DFT results

Task: estimate the r²SCAN0 result for LiZnN in P-43m (remark: doubtful: it includes the strain energy of another functional's geometry).
Answer: energy relative to the F-43m ordering 76.52 meV per atom